* amorphous SiO2 with 4.1 OH per nm², reaction [C2H3O2]* + Mo(MeCp)(CO)2(NO) → [C2H3O2]Mo(MeCp)(CO)(NO)* + CO (Mo(MeCp)(CO)2(NO) = dicarbonyl(methylcyclopentadienyl)(nitrosyl)molybdenum) at a full inhibitor layer of acetic acid (bound by AcOH + OH* → C2H3O2* + H2O; 3.4 per nm²), less one molecule per cell,, 1.45 nm² cell: ωB97M-V//r2SCAN+rVV10 (remark: not checked against measurements; one patch of a glass that a learned potential made; the slab has a lower form) reaction energy from the separated reactants to the adsorbed products 0.44 eV
* clean TiN(100), reaction [C4H9S]* + Ru(acac)2(CO)2 → [C4H9S]Ru(acac)2(CO)* + CO (Ru(acac)2(CO)2 = bis(acetylacetonato)dicarbonylruthenium) at a full inhibitor layer of butanethiol (bound by BuSH → C4H9S* + ½ H2; 5.6 per nm²), less one molecule per cell,, 1.78 nm² cell: optB88-vdW//r2SCAN+rVV10 (remark: not checked against measurements; the reference layer relaxed to a lower form) ΔE_rxn (separated reactants → separated products) 2.99 eV